formula; space group; case; theory; index of refraction n at a wavelength of 589 nm accounting for electron-hole attraction
Mg3Al2SiO8; Cm; +0.5% biaxial strain in the (010) plane; HSE06+BSE; 1.787